Q: What does WC give for a two-dimensional structure of GeSe?
A: The E_vac − E_VBM is 4.54 eV.

Q: What does r2SCAN meta-GGA give for a two-dimensional structure of As4P3I3 (remark: doubtful)?
A: The E_vac − E_VBM is 5.53 eV.